1. Zn4LaMg2 (I4/mmm), V_La^{0}, 28-atom cell: r2SCAN+rVV10 D(E) averaged from about 0.4 eV below to about 0.4 eV above E_F 0.306 states/eV per atom